clean diamond C(100)(2×1), symmetric-dimer reconstruction, surface C atom (bonded to 3 C, and to Hf of the adsorbate; 0.1 Å above the adsorbate-free surface's top heavy atom) beside reacted Hf(NMe2)4 (split into C8H23HfN4 (on C) and H (on C)), at a coverage of 0.99/nm² / HSE06 ΔSCF on r²SCAN+rVV10 geometries (remark: its lab check passed, but had no case like this; other products may be lower) / binding energy E_b of the carbon 1s level with respect to the vacuum level of the surface without adsorbates (calibrated to one measured line) 288.92 eV / C 1s CLS relative to the substrate component -2.07 eV
adsorbate-free Ru(0001), C atom (bonded to 3 H and C; C-C 1.51 Å) of intact adsorbed (3-aminopropyl)triethoxysilane, at a coverage of 0.63/nm² / PBEsol ΔSCF on r²SCAN+rVV10 geometries (remark: its lab check passed, but had no case like this; a charge-transfer final state, so the main line may lie higher) / C 1s core-level binding energy (CLBE, Fermi-level reference, aligned to one measured peak) 286.48 eV
bare W(110), C atom (bonded to H and 2 C, and to 2 W of the surface; one of 3 alike) of intact adsorbed (benzene)(1,3-cyclohexadiene)ruthenium, coverage 0.88 per nm² / PBEsol ΔSCF on r²SCAN+rVV10 geometries (remark: its lab check passed, but had no case like this; partly dissociated, with a bond stretched by over 18%) / C 1s core-level binding energy (CLBE, Fermi-level reference, aligned to one measured peak) 284.46 eV
bare (111) surface of cubic bixbyite In2O3, C atom (bonded to H and 2 C) of intact adsorbed hexafluoroacetylacetone (enol), at a coverage of 0.56/nm² / r²SCAN ΔSCF on r²SCAN+rVV10 geometries (remark: its lab check passed, but had no case like this) / binding energy E_b of the carbon 1s level with respect to the vacuum level of the surface without adsorbates (calibrated to one measured line) 289.39 eV
wurtzite ZnO(10-10) bearing 11.9 F per nm² after fluorination, C atom (bonded to 2 C and N) of intact adsorbed aniline, at a coverage of 0.75/nm² / PBEsol ΔSCF on r²SCAN+rVV10 geometries (remark: its lab check passed, but had no case like this; the surface is metastable, as it has a lower form; a bond of the surface opens) / binding energy E_b of the carbon 1s level with respect to the vacuum level of the surface without adsorbates (calibrated to one measured line) 292.15 eV
hydroxyl-covered α-Al2O3(0001) bearing 5.1 bridging and 5.1 terminal OH per nm², C atom (bonded to 3 H and C; 1.8 Å above the adsorbate-free surface's top heavy atom) of intact adsorbed acetylacetone (enol), at a coverage of 0.73/nm² / r²SCAN ΔSCF on r²SCAN+rVV10 geometries (remark: a bond of the surface opens) / binding energy E_b of the carbon 1s level with respect to the vacuum level of the surface without adsorbates (calibrated to one measured line) 291.34 eV
O/TiN(111) (1 ML in bulk-continuation N sites, 1/3 of the O present as OH), C atom (in a molecule with no bond to the surface; bonded to 3 H and O) of intact adsorbed MeOH, at a coverage of 1.08/nm² / RPBE ΔSCF on r²SCAN+rVV10 geometries (remark: its lab check passed, but had no case like this; an idealized termination; the hole is probably overscreened in this small cell; a charge-transfer final state, so the main line may lie higher) / C 1s core-level binding energy (CLBE, Fermi-level reference, aligned to one measured peak) 287.31 eV
adsorbate-free Ta(110), C atom (in C2H6Ga; bonded to 3 H and Ga) of the adsorbed product of the step GaMe3 → GaMe2* + Me*, at a coverage of 0.81/nm² / RPBE ΔSCF on r²SCAN+rVV10 geometries (remark: its lab check passed, but had no case like this; the product may have lower forms) / C 1s core-level binding energy (CLBE, Fermi-level reference, aligned to one measured peak) 283.65 eV
α-cristobalite SiO2(101) with 4.9 single silanols per nm², C atom (in C6H8Ir; bonded to H, 2 C and Ir; one of 4 alike) of the adsorbed product of the step O-H* + Ir(MeCp)(chd) → O-Ir(chd)* + MeCpH (chd = 1,3-cyclohexadiene), coverage 0.61 per nm² / r²SCAN ΔSCF on r²SCAN+rVV10 geometries (remark: its lab check passed, but had no case like this; the product may have lower forms) / binding energy E_b of the carbon 1s level with respect to the vacuum level of the surface without adsorbates (calibrated to one measured line) 290.71 eV
bare Mo(110), C atom (bonded to 3 C and Ru; one of 2 alike) of intact adsorbed (2,4-dimethylpentadienyl)(ethylcyclopentadienyl)ruthenium, coverage 0.89 per nm² / PBEsol ΔSCF on r²SCAN+rVV10 geometries (remark: its lab check passed, but had no case like this; partly dissociated, with a bond stretched by over 18%) / C 1s core-level binding energy (CLBE, Fermi-level reference, aligned to one measured peak) 284.96 eV
GaN(0001), with OH on three in four of the top Ga atoms and H2O on the rest, C atom (in C5HF6O2, which has no bond to the surface; bonded to H and 2 C) of reacted hexafluoroacetylacetone (enol) (split into C5HF6O2 (with no bond to the surface) and H (on O)), coverage 0.95 per nm² / HSE06 ΔSCF on r²SCAN+rVV10 geometries (remark: its lab check passed, but had no case like this; the slab has an unscreened polarization field; the surface is metastable, as it has a lower form; the slab's own field lowers the top's lines by roughly 0.2 eV against the substrate's; other products may be lower) / binding energy E_b of the carbon 1s level with respect to the vacuum level of the surface without adsorbates (calibrated to one measured line) 289.46 eV
bare Si0.5Ge0.5(100), with buckled dimers (p(2×2)), C atom (in C2H5; bonded to 3 H and C) of reacted GaEt3 (split into C4H10Ga (on Ge) and C2H5 (on Si)), coverage 0.82 per nm² / HSE06 ΔSCF on r²SCAN+rVV10 geometries (remark: its lab check passed, but had no case like this; one random arrangement of the alloy; other products may be lower) / binding energy E_b of the carbon 1s level with respect to the vacuum level of the surface without adsorbates (calibrated to one measured line) 289.37 eV
hydroxylated (0001) surface of hexagonal La2O3 with 10.0 OH groups per nm², C atom (in C4H10AlO; bonded to 3 H and C; one of 2 alike) of the adsorbed product of the step O-H* + AlMe2(OiPr) → O-AlMe(OiPr)* + CH4, at a coverage of 0.83/nm² / HSE06 ΔSCF on r²SCAN+rVV10 geometries (remark: its lab check passed, but had no case like this; one of several forms of this termination; the surface is metastable, as it has a lower form; the product may have lower forms; a little less sure, as it converged slowly) / binding energy E_b of the carbon 1s level with respect to the vacuum level of the surface without adsorbates (calibrated to one measured line) 289.02 eV
hydroxylated monoclinic HfO2(-111), with 2.3 terminal OH, 2.3 bridging OH and 2.3 H2O per nm², C atom (bonded to 3 H and C) of intact adsorbed acetic acid, coverage 0.76 per nm² / HSE06 ΔSCF on r²SCAN+rVV10 geometries (remark: its lab check passed, but had no case like this; at best metastable, as a reacted form is lower) / binding energy E_b of the carbon 1s level with respect to the vacuum level of the surface without adsorbates (calibrated to one measured line) 290.95 eV
adsorbate-free Co(0001), C atom (in CH3Al; bonded to 3 H and Al) of reacted AlHMe2 (split into CH3Al (on Co), H (on Co) and CH3 (on Co)), at a coverage of 1.19/nm² / RPBE ΔSCF on r²SCAN+rVV10 geometries (remark: its lab check passed, but had no case like this; other products may be lower; the hole is probably overscreened in this small cell) / C 1s core-level binding energy (CLBE, Fermi-level reference, aligned to one measured peak) 283.74 eV
pristine MgO (100) facet, C atom (in C4F5; bonded to C and F, and to O of the surface) of reacted hexafluorobutadiene (split into C4F5 (on Mg and O) and F (on Mg)), at a coverage of 0.71/nm² / HSE06 ΔSCF on r²SCAN+rVV10 geometries (remark: its lab check passed, but had no case like this; other products may be lower) / binding energy E_b of the carbon 1s level with respect to the vacuum level of the surface without adsorbates (calibrated to one measured line) 293.36 eV
a-Si2N2O carrying 1.7 NH2, 3.4 OH and 3.4 NH groups per square nanometre, C atom (bonded to 3 H and C) of intact adsorbed MeCHO, at a coverage of 0.85/nm² / PBEsol ΔSCF on r²SCAN+rVV10 geometries (remark: its lab check passed, but had no case like this; one small patch, and a learned potential made the glass; the surface is metastable, as it has a lower form; at best metastable, as a reacted form is lower) / binding energy E_b of the carbon 1s level with respect to the vacuum level of the surface without adsorbates (calibrated to one measured line) 290.13 eV
F-terminated Si(100)-(2×1) (one F per dimer atom), C atom (in C9H17HfN2; bonded to H, 2 C and Hf; one of 5 alike) of reacted HfCp(NMe2)3 (split into C9H17FHfN2 (with F from the slab, with no bond to the surface) and C2H6N (on Si)), at a coverage of 0.85/nm² / HSE06 ΔSCF on r²SCAN+rVV10 geometries (remark: its lab check passed, but had no case like this; other products may be lower) / binding energy E_b of the carbon 1s level with respect to the vacuum level of the surface without adsorbates (calibrated to one measured line) 290.52 eV
pristine InP (110) facet, C atom (in C6H18N3Ti; bonded to 3 H and N; one of 6 alike) of the adsorbed product of the step Ti(NMe2)4 → Ti(NMe2)3* + NMe2*, at a coverage of 0.68/nm² / PBEsol ΔSCF on r²SCAN+rVV10 geometries (remark: its lab check passed, but had no case like this; the product may have lower forms) / binding energy E_b of the carbon 1s level with respect to the vacuum level of the surface without adsorbates (calibrated to one measured line) 290.64 eV
bare GaAs(110), C atom (bonded to 3 H and N; one of 8 alike) of intact adsorbed Hf(NMe2)4, coverage 0.74 per nm² / PBEsol ΔSCF on r²SCAN+rVV10 geometries (remark: its lab check passed, but had no case like this) / binding energy E_b of the carbon 1s level with respect to the vacuum level of the surface without adsorbates (calibrated to one measured line) 290.68 eV
adsorbate-free Pt(111), C atom (in CH3; bonded to 3 H, and to Pt of the surface; one of 3 alike) of the adsorbed product of the step AlMe2* → AlMe* + Me* (earlier: AlMe3 monomer dissociates at its bond to Me), at a coverage of 0.94/nm² / PBEsol ΔSCF on r²SCAN+rVV10 geometries (remark: its lab check passed, but had no case like this; one Me had left the Al atom beforehand, which the equation doesn't show; the program warned about the relaxation's electronic state; the product may have lower forms) / C 1s core-level binding energy (CLBE, Fermi-level reference, aligned to one measured peak) 282.95 eV
β-Si3N4(0001) with 6.0 NH2 and 6.0 NH per nm², C atom (in C9H24N3Zr; bonded to 3 H and N; one of 3 alike) of the adsorbed product of the step N-H* + Zr(NEtMe)4 → N-Zr(NEtMe)3* + HNEtMe, coverage 0.67 per nm² / HSE06 ΔSCF on r²SCAN+rVV10 geometries (remark: its lab check passed, but had no case like this; the product may have lower forms) / binding energy E_b of the carbon 1s level with respect to the vacuum level of the surface without adsorbates (calibrated to one measured line) 289.18 eV
bare Cu2O(111), C atom (in C6H16NSi; bonded to H, N and 2 C; one of 2 alike) of reacted SiH3(NiPr2) (split into C6H16NSi (on Cu and O) and H (on Cu)), coverage 0.81 per nm² / PBEsol ΔSCF on r²SCAN+rVV10 geometries (remark: its lab check passed, but had no case like this; another termination may be more stable; the surface is metastable, as it has a lower form; includes a rearrangement of the slab; other products may be lower; less sure, as electrons probably drifted into a level that the hole pulls down) / binding energy E_b of the carbon 1s level with respect to the vacuum level of the surface without adsorbates (calibrated to one measured line) 291.44 eV
adsorbate-free β-Ga2O3(010), C atom (bonded to 3 H and N; one of 4 alike) of intact adsorbed SiMe2(NMe2)2, at a coverage of 0.73/nm² / PBEsol ΔSCF on r²SCAN+rVV10 geometries (remark: its lab check passed, but had no case like this; the surface is metastable, as it has a lower form; at best metastable, as a reacted form is lower) / binding energy E_b of the carbon 1s level with respect to the vacuum level of the surface without adsorbates (calibrated to one measured line) 291.96 eV